Calculated properties

crystal  system  theory  remark  result
hydroxylated (-111)-oriented monoclinic HfO2 surface with 2.3 × 10¹⁴ terminal and 2.3 × 10¹⁴ bridging OH per cm²  band of the bend of OH bonded to two Hf (the higher in wavenumber of 2 such; 2 modes per cell) at the reacting site before the step O-H* + SiCl4 → O-SiCl3* + HCl, lateral cell size 1.3 nm²  r2SCAN+rVV10  such values missed their lab check in r2SCAN+rVV10  harmonic wave number of the lowest-energy mode in the band 1081 1/cm; upper end of the band's harmonic frequency range 1089 1/cm
gaseous Sb(NEtMe)2  name: bis(ethylmethylamido)antimony  ωB97M-V//ωB97X-D3(BJ)  not checked against measurements  first adiabatic ionization energy 5.95 eV